Computed values

crystal, space group, system, functional, remark, result
bcc tungsten (110) junction containing 7 boron atoms per square nanometre at the interface, -, "bottom-to-top order, close-packed directions parallel", PBEsol + Landauer transport, the same calculation in r2SCAN missed its lab check on sharp joins of pure metals; an idealized interface, "specific resistance (resistance × area) 0.474 fΩ m²; mean probability of electron backscattering at the interface 29.7 %; area-normalised Landauer conductance, G/A 0.6263 ×10¹⁵ S/m²"
indium gallium zinc oxide, "P2/m, No. 10", "complex of a lithium-on-zinc substitution and a tin-on-gallium substitution (LiZn–SnGa), cation-ordered supercell, global-minimum configuration found per charge state", DD-r2SCAN, the supercell may bias an open shell's anisotropy; not checked against measurements, "strain derivative of the defect formation energy, dE_f/dε, for biaxial tension in the (001) plane, q = +1, E_F at the VBM -20 meV/%; dE_f/dε (uniaxial stress ∥ [100], tensile ε > 0, q = +1, E_F = E_VBM) -10 meV/%"
the gas-phase reaction BH2(OiPr) → BH2 + OiPr, -, -, PBE0-D3(BJ), not checked against measurements, "BDE at 298 K 575.2 kJ mol⁻¹; reaction entropy change at 298 K, 1 bar 169 J/(mol K)"
Nb(CH3)3Cl(ads) → Nb(CH3)3(ads) + Cl(ads) on Si-terminated NbSi2(10-12), -, -, harmonic transition-state theory on r2SCAN+rVV10//rev-vdW-DF2, "the same calculation in rev-vdW-DF2 missed its lab check on barriers; the barrier may be far too high, as the path may not begin at the reactant's lowest pose", log₁₀ of the forward rate constant k_f (s⁻¹) at 200 °C 7.0; log₁₀ of the forward rate constant k_f (s⁻¹) at 300 °C 8.0; log₁₀ of the forward rate constant k_f (s⁻¹) at 400 °C 8.7
"Si(100)-(2×1), with one H on each dimer atom", -, "band of the rock of CH3 bonded to N (mixed with the rock of CH3 bonded to C; the lower in wavenumber of 2 such; 2 modes per cell) at the reacting site after the step Si-H* + Hf(NEtMe)4 → Si-NEtMe* + HfH(NEtMe)3, 1.2 nm² cell", GGA-PBEsol, the product may have lower forms, intensity-weighted harmonic frequency ΣI_iω_i/ΣI_i 1076 cm⁻¹
amorphous SiO2 with 4.1 OH/nm², -, "band of the Si-O stretch of OH bonded to Si (mixed with the motion of the slab's own bonds; symmetric Si-O stretch of OH bonded to Si; the lower in wavenumber of 2 such; one mode per cell) at the reacting site after the step O-H* + SiMe3Cl → O-SiMe3* + HCl, 1.5 nm² per periodic cell", rev-vdW-DF2, "not checked against measurements; one small patch, and a learned potential made the glass; the product may have lower forms", IR intensity per cell with the field normal to the surface 7.1 km/mol
the aqueous reaction Si(NH2)3(CH2SiH3) + H2O → SiH3(CH3) + Si(OH)(NH2)3, -, "undissociated molecules at 1 mol/L in pure water, no explicit solvent", LC-ωPBE-D3(BJ)/SMD//B3LYP-D4, checked against only a few measurements, reaction Gibbs energy Δ_rG at 25 °C -95.4 kJ mol⁻¹
"a rearranged form of amorphous Al2O3 with OH, after replacing 3.6 OH per nm² by Cl", -, 1.11 nm² cell, r2SCAN+rVV10, "a rebuilt layer, which a real surface needn't reach; from a provisional projection; one patch of a glass that a learned potential made", "arithmetic mean of the Cl-Al ICOHP over added Cl atoms bonded to 1 Al -7.27 eV; mean ICOBI per Cl–Al bond, added Cl with 1 Al neighbors 0.83"